[r2SCAN ΔSCF on r2SCAN+rVV10 geometries] α-cristobalite SiO2(101) slab terminated by 2.4 Me3SiO and 2.4 OH groups per nm² of surface, surface O atom (bonded to H and Si, and to B of the adsorbate; 3.3 Å below the adsorbate-free surface's top heavy atom) beside intact adsorbed BH3, surface coverage 0.61 nm⁻² (remark: its lab check passed, but had no case like this; one of several forms of this termination; at best metastable, as a reacted form is lower): core-level O 1s binding energy (from the vacuum level of the adsorbate-free surface, calibrated to one measured line) = 539.27 eV, core-level O 1s binding-energy shift (relative to the substrate's own line) = 2.00 eV, initial-state part of the O 1s shift (relative to the substrate's own line) = 1.72 eV, final-state (screening) part of the O 1s shift (relative to the substrate's own line) = 0.28 eV